We ran PBEsol ΔSCF on r2SCAN+rVV10 geometries on a surface Ga atom (bonded to 3 N, and to Cl of the adsorbate; level with the adsorbate-free surface's top heavy atom; one of 2 alike) beside intact adsorbed HfCl4 on bare GaN(10-10) (coverage 1.01 per nm²) (remark: its lab check passed, but had no case like this) and found that its core-level Ga 2p3/2 binding-energy shift (relative to the substrate's own line) is 0.37 eV.

We ran r2SCAN ΔSCF on r2SCAN+rVV10 geometries on a surface Ga atom (bonded to 3 As, and to Cl of the adsorbate; 0.6 Å below the adsorbate-free surface's top heavy atom) beside intact adsorbed Cl2 on bare GaAs(110) (coverage 0.74 per nm²) (remark: its lab check passed, but had no case like this; at best metastable, as a reacted form is lower) and found that its core-level Ga 2p3/2 binding-energy shift (relative to the substrate's own line) is 0.27 eV, its initial-state part of the Ga 2p3/2 shift (relative to the substrate's own line) is 0.10 eV and its final-state (screening) part of the Ga 2p3/2 shift (relative to the substrate's own line) is 0.17 eV.